First-principles data

Ca2GaIrO6 (P21/c)
functional: r2SCAN
shear modulus: 78.4 GPa
Young's modulus: 205 GPa
Poisson ratio: 0.31
density: 6.50 g/cm³
hydrostatic bulk modulus: 181 GPa
universal anisotropy index: 0.17